Simulation summary

r2SCAN gives FeZn7 in Fm-3m, cubic a density of 7.82 g/cm³, an energy above competing phases of 25 meV/atom, a cohesive energy of 1.85 eV/atom and a states at Fermi level of 0.28 per eV per atom. As measured, FeZn7 (δ1, P63/mmc) has a density of 7.25 g/cm³.
r²SCAN+U gives divanadium pentoxide in P4_2/mbc, tetragonal a density of 2.94 g/cm³ and an energy above competing phases of 22 meV/atom. In experiments on V2O5 (Pmmn), the density is 3.4 g/cm³ (given as relative density).
r2SCAN predicts that Mn5Fe4As2Se5 in C2/m, monoclinic has a density of 6.08 g/cm³, an energy above competing phases of 59 meV/atom, a cohesive energy of 3.88 eV/atom and a states at Fermi level of 0.17 per eV per atom.
r2SCAN predicts that NaReN2 in P6_3/mmc, hexagonal has a density of 9.44 g/cm³, an energy above competing phases of -169 meV/atom and a cohesive energy of 5.04 eV/atom.
PBEsol gives SrPbZnWO6 in I-4 a density of 8.52 g/cm³ and an energy above competing phases of 48 meV/atom.
r²SCAN+rVV10 gives Hg2SbAs in Pca2_1, orthorhombic a density of 9.27 g/cm³, a cohesive energy of 1.79 eV/atom and a states at Fermi level of 0.037 per eV per atom.
r2SCAN gives FeCo3Ni2 in P-62m, hexagonal a density of 9.00 g/cm³, an energy above competing phases of 77 meV/atom, a cohesive energy of 4.68 eV/atom and a states at Fermi level of 0.79 per eV per atom.
r2SCAN predicts that Ti5Fe7Sb4 in P-43m has a density of 8.02 g/cm³, an energy above competing phases of 198 meV/atom, a cohesive energy of 4.27 eV/atom and a states at Fermi level of 0.44 per eV per atom.